orthorhombic Cs5SiAs3 [Pnma] by r2SCAN+rVV10 -> theoretical smallest direct gap 1.20 eV
tetragonal Ag2LaSr2 [P4/mbm] by r2SCAN -> spectral reflectance R(λ) at 450 nm 53 %, spectral reflectance R(λ) at 550 nm 59 %, spectral reflectance R(λ) at 633 nm 58 %, spectral reflectance R(λ) at 650 nm 58 %
tetragonal ZnRu10Nb5B4 [P4/m] by r2SCAN -> stiffness matrix element C11 456 GPa, stiffness matrix element C12 195 GPa, stiffness matrix element C13 178 GPa, stiffness matrix element C33 487 GPa, stiffness matrix element C44 148 GPa, stiffness matrix element C66 150 GPa
monoclinic TlRbGe2Br6 [C2/c] by r2SCAN+rVV10 -> electric field gradient (EFG) Vzz at rubidium nuclei -2.78 ×10²¹ V/m², asymmetry parameter η of the Rb EFG tensor 0.50, Rb quadrupolar coupling constant CQ (absolute value) 8.97 MHz, highest Rb NQR frequency 4.67 MHz, electric field gradient (EFG) Vzz at thallium nuclei 8.00 ×10²¹ V/m², asymmetry parameter η of the Tl EFG tensor 0.81